We ran HISS on the (10-11) surface of Pt2Sn3 in R-3c (11.1 Å film) and found that its calculated energy gap is 0.00 eV.
We ran DFT-HSE06 on TaSiC2 in R3m and found that its DOS within ~0.4 eV of EF is 0.230 states/eV per atom.
When tin substituting for aluminum in Cu2GaAlTe4 in I-4 (1/4 substitution) is calculated with rev-vdW-DF2 (remark: doubtful: it includes the strain energy of another functional's geometry), the substitutional energy is 1.37 eV.
When the (001) face of BaSO4 in Pnma (3.6 Å slab) is calculated with vdW-DF3-opt2, the EA is 2.47 eV.